Measurements on W (Im-3m) find a density of 19.3 g/cm³ (bulk) and a = 3.16 Å (bcc, pyrolytic deposit).
Task: estimate the PBE result for bcc W.
Answer: density 18.90 g/cm³, mean distance to the nearest neighbour 2.758 Å, lattice constant a 3.185 Å and mean distance from the W site to its 8 nearest neighbours 2.758 Å

Task: estimate the PBE result for a sheet of WSeS.
Answer: lattice constant a 5.629 Å, mean distance to the nearest neighbour 2.460 Å, height between the outermost atoms 3.467 Å, shortest distance from W to its first shell of neighbours 2.412 Å and longest distance from W to its first shell of neighbours 2.558 Å

Task: estimate the LDA result for CuAu-ordered GaAlAs2 (P-4m2) (+2% uniaxial strain along [001]).
Answer: mean transverse strain -0.629 %

Q: What does GW (G0W0 from PBE) give for beta-NaBH4 (P4_2/nmc)?
A: The computed band gap is 9.16 eV.

Q: What does PBE0@PBE give for GeSi5N8 (I-4)?
A: The computed smallest direct gap is 6.126 eV.

Task: estimate the rSCAN result for a sheet of tantalum tungsten selenide (TaWSe4) (+2% uniaxial strain in its plane, at right angles to a shortest lattice vector).
Answer: work function 5.53 eV

Task: estimate the optB88-vdW result for tungsten molybdenum sulfide (WMoS4) (P-6m2) (-1.5% biaxial strain in the (0001) plane).
Answer: hole mass (harmonic mean over directions) 0.742 m_e

Q: What does PET-OMat-S (machine-learned potential) give for titanium zirconium silicide (Ti3ZrSi4) (Pmmm)?
A: The volume is 15.5 Å³/atom.

Task: estimate the LDA result for Cu2SeI2 (Pmmm).
Answer: computed band gap 0.00 eV

Task: estimate the MS2 result for Be2InN2Cl (P-6m2).
Answer: computed band gap 1.10 eV

Task: estimate the PBEsol result for intermetallic Ag2CoAl (P4/mmm).
Answer: mean Fermi velocity 3.108 10⁵ m/s

Q: What does PET-MAD-S 1.6 (machine-learned potential) give for AlGa3N3P (P3m1)?
A: The energy of formation is -0.54 eV/atom.

Q: What does PBEsol give for H2MnFeO4 (Pmc2_1) (at 6 GPa)?
A: The net moment is 0.16 μB/atom.

Q: What does SCAN give for barium calcium niobium oxide (BaCaNb2O6) (P4mm)?
A: The density of states within about 0.2 eV of the Fermi level is 0.254 states/eV per atom.

Task: estimate the PBE result for hafnium vanadium boride (HfVB2) (P6_3/mmc).
Answer: energy of formation -0.62 eV/atom

Experiment gives GeTe (R3m) a formation enthalpy of -33.5 kJ/mol.
Task: estimate the MACE-MPA-0 (machine-learned potential) result for GeTe (Ibam) (remark: doubtful: it includes the strain energy of another functional's geometry).
Answer: energy of formation 0.01 eV/atom

Task: estimate the PBEsol result for ilmenite-type KSbO3.
Answer: computed band gap 2.82 eV

Task: estimate the LDA result for titanium tungsten oxide (TiWO5) (Amm2) (+3% biaxial strain in the (010) plane).
Answer: energy relative to the unstrained cell 31.90 meV/atom and mean in-plane stress, positive in tension 13.05 GPa

Q: What does PET-OMat-S (machine-learned potential) give for Ni4GeSi3 (R3) (-1% biaxial strain in the (0001) plane)?
A: The energy relative to the unstrained cell is 1.319 meV/atom and the mean in-plane stress, positive in tension is -1.782 GPa.

Task: estimate the PBEsol result for barium zirconium titanium oxide (Ba2ZrTiO6) (P4/mmm) (at 8 GPa).
Answer: volume 13.0 Å³/atom

Task: estimate the HSE06@PBE result for Tl2N2O3S3 (Pm) (on the lattice of Cs2N2O3S3).
Answer: computed band gap 1.74 eV

Task: estimate the WC result for Al2ZnCGe (P3m1).
Answer: density of states within about 0.2 eV of the Fermi level 0.415 states/eV per atom

Task: estimate the GFN1-xTB (tight binding) result for GeSi4C5 (P3m1).
Answer: computed band gap 2.45 eV

Q: What does optB88-vdW give for Y2GeSiO7 (C2/m) (-3% uniaxial strain along [100], other dimensions held)?
A: The computed smallest direct gap is 4.602 eV.

Task: estimate the PBEsol result for lead aluminum niobium oxide (Pb2AlNbO6) (P4/mmm).
Answer: density 8.632 g/cm³, mean distance to the nearest neighbour 2.082 Å, lattice constant a 3.942 Å, lattice constant c 7.801 Å and mean distance from the Al site to its 6 nearest neighbours 1.955 Å

Q: What does PBEsol give for GeSb2Te4 (R-3m)?
A: The volume is 28.8 Å³/atom.

Task: estimate the AM05 result for NbSiC2 (P3m1) (-0.75% uniaxial strain along [1-100]).
Answer: density of states within about 0.4 eV of the Fermi level 0.413 states/eV per atom

Q: What does r2SCAN give for lead zirconium titanium oxide (Pb2ZrTiO6) (I4/m)?
A: The volume is 13.1 Å³/atom.

Q: What does r2SCAN give for eta-Hf3N2 (R-3m) (+2% biaxial strain in the (0001) plane, other dimensions held)?
A: The density of states within about 0.2 eV of the Fermi level is 0.252 states/eV per atom, the energy relative to the unstrained cell is 17.59 meV/atom and the mean in-plane stress, positive in tension is 9.868 GPa.

Task: estimate the PBEsol result for intermetallic Rh3Pt (Imm2).
Answer: mean distance to the nearest neighbour 2.700 Å, lattice constant a 2.706 Å, lattice constant b 8.867 Å, lattice constant c 4.687 Å and mean distance from the Rh site to its 12 nearest neighbours 2.708 Å

Q: What does PBEsol give for ScAl2N3 (Cm)?
A: The volume is 11.4 Å³/atom.

Q: What does rev-vdW-DF2 give for AgBiNCl (R3m)?
A: The density is 7.756 g/cm³, the mean distance to the nearest neighbour is 2.521 Å, the lattice constant a is 3.637 Å, the lattice constant c is 20.54 Å and the mean distance from the Ag site to its 6 nearest neighbours is 2.700 Å.